{"formula": "cassiterite (SnO2)", "case": "W-for-Sn substitution, direction-averaged, q = +2, n_def = 1e20 cm⁻³, carrier-phonon scattering not included", "xc": "HSE06 (partly with r²SCAN force constants) + T-matrix and Boltzmann transport", "remark": "the same calculation in r2SCAN missed its lab check on dopants that give free carriers; the change in the bonds probably reaches beyond the atoms calculated", "κ_L (300 K, defect mass perturbation only) [W/mK]": 42.6}
{"formula": "W(110) (clean surface)", "case": "surface W atom (bonded to 10 W; level with the surface's top heavy atom; one of 16 alike)", "xc": "r²SCAN on r²SCAN+rVV10 geometries", "ground-state QTAIM charge of W [e]": -0.06, "Bader charge of W with the core hole (hole charge included) [e]": -0.63}
{"formula": "gaseous GaMe(NH3)", "case": "name: ammine(methyl)gallium", "xc": "ωB97X-D3(BJ)", "net Hirshfeld charge on the Ga atom [e]": 0.10, "net Hirshfeld charge on the Me ligand [e]": -0.28, "Hirshfeld ligand charge q(NH₃) [e]": 0.19}
{"formula": "a free-standing (-111) film of 5 cation layers cut from monoclinic (P21/c) Hf0.5Zr0.5O2", "case": "Hf and Zr in alternate planes, in-plane lattice relaxed, with areas as cut, bare", "xc": "r²SCAN+rVV10", "remark": "not checked against measurements", "lower principal in-plane strain from the bulk's lattice (positive if tensile) [%]": -1.44, "higher principal in-plane strain from the bulk's lattice (positive if tensile) [%]": -0.35, "energy gained by relaxing the in-plane lattice [meV per cation]": 8.3}